According to r2SCAN+rVV10, a surface Ru atom (bonded to O and 9 Ru, and to O of the adsorbate; 1.1 Å below the adsorbate-free surface's top heavy atom; one of 2 alike) beside intact adsorbed hexafluoroacetylacetone (enol) on Ru(0001) surface with a 1/4 ML p(2×2) oxygen adlayer in hcp hollow sites (surface concentration Γ = 0.99 nm⁻²) has a d(Ru–O) of 2.02 Å, a Ru-Ru bond length (min) of 2.52 Å, a largest bonded Ru–Ru distance of 2.88 Å and a ruthenium–oxygen bond distance to the adsorbate of 2.25 Å.